When Zr2Ge (space group I4/mcm) is calculated with AM05, the DOS within ~0.4 eV of EF is 0.597 states/eV per atom.